Computed values

formula & system & functional & remark & result \\
\hline
surface reaction Mo(C$_{2}$H$_{5}$)F$_{2}$_ads → Mo(C$_{2}$H$_{5}$)F_ads + F_ads on single-crystal Mo(110) & - & harmonic transition-state theory on RPBE//rev-vdW-DF2 & the saddle has no imaginary mode on a rigid slab & log10(k$_{1}$/s⁻¹), forward step, T = 200 °C 7.6; log10(k$_{1}$/s⁻¹), forward step, T = 300 °C 8.5; log10(k$_{1}$/s⁻¹), forward step, T = 400 °C 9.2; log₁₀(k_−1/s⁻¹), reverse step, per site with θ = 1 for each reacting adsorbate, T = 300 °C 6.2 \\
gaseous RhMe(CO)4 & name: tetracarbonyl(methyl)rhodium & ωB97M-V without VV10//ωB97X-D3(BJ) & - & dipole moment 0.53 D \\
one carbon atom introduced into the amorphous Ru$_{50}$Ta$_{50}$ structure & in one cell, at the highest saddle of the easiest endless path, with nearby atoms Ta 2.07, Ta 2.12, Ta 2.17, Ta 2.19, Ru 2.20 Å away, without zero-point energy & RPBE on rescaled r2SCAN geometries & not checked against measurements; for H in metallic glasses such barriers are mostly above the measured ones; a learned potential made the glass & activation energy of permeation (per atom, from diamond) 0.74 eV; activation barrier for diffusion 1.48 eV \\
vacant O site in amorphous In–Zn oxide (In:Zn = 1:1) & simulation cell of 162 atoms, sample ID 6 & DFT-HSE06 & a learned potential made the glass; not checked against measurements; the RPA puts such levels lower in energy & energy separation E$_{C}$ − E$_{T}$ for the +2/0 transition between the lowest-energy sites of the two charge states -0.22 eV \\
beta-silicon nitride & oxygen substitutional on nitrogen neighboring a phosphorus substitutional on silicon, charge state 0, at the N site with 3 Si neighbors at 1.73 Å & DFT-r2SCAN & - & avg. Bader charge (2 N sites, 3.4 Å from defect center) -2.31 e; Q_N (Bader, single atom at r = 3.6 Å from the defect centre) -2.29 e; Q_N (Bader, single atom at r = 4.0 Å from the defect centre) -2.31 e; Q_N (Bader, single atom at r = 4.1 Å from the defect centre) -2.31 e; Q_N (Bader, single atom at r = 4.3 Å from the defect centre) -2.32 e \\
substitutional Cl on the Ru sublattice at the Σ9 (221)/[1$\bar{1}$0] STGB in CsCl-type RuAl & area per solute atom of 0.80 nm² & DFT-PBEsol & not checked against measurements & free-surface minus interface segregation energy per solute atom (Rice-Wang, negative = embrittling), with the most stable site on either fracture surface -4.42 eV \\
gas-phase DEA pathway of CF$_{3}$COOH with CF$_{3}$⁻ as the ionic fragment and HOCO as the neutral fragment & parent molecule: trifluoroacetic acid & r2SCAN-D4//ωB97X-D3(BJ) & not checked against measurements & thermochemical reaction threshold ΔE(0 K) 2.08 eV \\
substitutional Y–S vacancy complex, with Y at the W site, in freestanding monolayer 2H-WS$_{2}$ & - & DFT-HSE06 & a further charge may be stable; a charge is only barely stable & lowest-energy charge state for a mid-gap Fermi level -1 e; most positive thermodynamically stable charge 1 e; lower end of the range of stable charges -2 e \\